## Mg9In2Sn (P4/mmm, no. 123), neutral nitrogen at an interstitial site (N_i), 24-atom supercell
rev-vdW-DF2 results
D(E) averaged from about 0.4 eV below to about 0.4 eV above EF: 0.402 states/eV per atom

## In2AlBSb4 (Amm2)
LDA results
D(E) averaged from about 0.4 eV below to about 0.4 eV above EF: 0.099 states/eV per atom

## PbPdO2 (Imma, no. 74), neutral lead vacancy defect (VPb), 32-atom supercell
PBEsol results
D(E) averaged from about 0.4 eV below to about 0.4 eV above EF: 0.333 states/eV per atom

## Cu2STe (I-42d, no. 122), neutral sulfur on the copper site (SCu), 32-atom supercell
r2SCAN results
D(E) averaged from about 0.4 eV below to about 0.4 eV above EF: 0.612 states/eV per atom

## ZrTiSe4 (P2/m, no. 10)
LDA results
D(E) averaged from about 0.4 eV below to about 0.4 eV above EF: 0.309 states/eV per atom

## CaNi4Sn2 (I4/mcm, no. 140)
AM05 results
D(E) averaged from about 0.4 eV below to about 0.4 eV above EF: 0.712 states/eV per atom

## HfNbTi3C5 (I4mm, no. 107), neutral titanium vacancy defect (VTi) (site 2 of 3), 50-atom supercell
r2SCAN results
D(E) averaged from about 0.4 eV below to about 0.4 eV above EF: 0.229 states/eV per atom

## Mo3VSe8 (Pmm2, no. 25)
r2SCAN+rVV10 results
D(E) averaged from about 0.4 eV below to about 0.4 eV above EF: 0.337 states/eV per atom

## Y5NiPb3 (P63/mcm, no. 193)
HSE12s results
D(E) averaged from about 0.4 eV below to about 0.4 eV above EF: 0.540 states/eV per atom

## MoW2O8 (Amm2, no. 38), nitrogen replacing oxygen (NO) (site 2 of 6), x_N = 12.5%
PBEsol results
D(E) averaged from about 0.4 eV below to about 0.4 eV above EF: 0.131 states/eV per atom

## GeSi7 (R-3m)
GFN1-xTB (tight binding) results
D(E) averaged from about 0.4 eV below to about 0.4 eV above EF: 0.728 states/eV per atom

## PdCu2In (P4/mmm), neutral Cu-on-Pd antisite, 32-atom cell
HSE06 results
D(E) averaged from about 0.4 eV below to about 0.4 eV above EF: 0.288 states/eV per atom

## Ag3AsO4 (P-43n)
HSE06 results
D(E) averaged from about 0.4 eV below to about 0.4 eV above EF: 0.002 states/eV per atom

## Ti3Sn (Pm-3m), Pt substituting for Ti, 1 in 24
HSEsol results
D(E) averaged from about 0.4 eV below to about 0.4 eV above EF: 0.936 states/eV per atom

## AuBi2Sb (R-3m), neutral Bi vacancy, 28-atom cell
optB88-vdW results
D(E) averaged from about 0.4 eV below to about 0.4 eV above EF: 0.484 states/eV per atom

## Ge2BiGaTe5 (R3m), neutral Ge-on-Bi antisite, 36-atom cell
HSE06 results
remark: doubtful
D(E) averaged from about 0.4 eV below to about 0.4 eV above EF: 0.236 states/eV per atom

## Hf2Ti3Ge4 (P21/c, no. 14)
optB88-vdW results
D(E) averaged from about 0.4 eV below to about 0.4 eV above EF: 0.623 states/eV per atom

## MgPtTe (F-43m, no. 216), selenium replacing tellurium (SeTe), substitution level 1/8
AM05 results
D(E) averaged from about 0.4 eV below to about 0.4 eV above EF: 0.192 states/eV per atom

## TaSnS2Se2 (P-3m1), neutral Ta vacancy, 24-atom cell
optB88-vdW results
D(E) averaged from about 0.4 eV below to about 0.4 eV above EF: 0.293 states/eV per atom

## RuRh5Pd2 (I4/mmm), neutral Rh vacancy (next to 8 Rh and 4 Ru), 32-atom cell
PBEsol results
D(E) averaged from about 0.4 eV below to about 0.4 eV above EF: 1.373 states/eV per atom

## Pt2Cu3Zn3 (Pmmm, no. 47)
r2SCAN+SOC results
D(E) averaged from about 0.4 eV below to about 0.4 eV above EF: 0.283 states/eV per atom

## Zr6RhSb2 (P31m, no. 157), lead replacing antimony (PbSb), substitution level 1/6
vdW-DF3-opt1 results
D(E) averaged from about 0.4 eV below to about 0.4 eV above EF: 0.909 states/eV per atom

## VNiGa (I4mm, no. 107), neutral vanadium on the nickel site, 27-atom supercell
r2SCAN results
remark: doubtful
D(E) averaged from about 0.4 eV below to about 0.4 eV above EF: 0.662 states/eV per atom
electron spin polarization in an energy window around EF: -4.64 %
total magnetization of the cell: 3.843 μ_B
highest spin moment of any atom: 1.655 μ_B

## HfTi4Te10 (P-3m1), As substituting for Te (site 5 of 5), 1 in 30
HSE06+D3(BJ) results
D(E) averaged from about 0.4 eV below to about 0.4 eV above EF: 0.280 states/eV per atom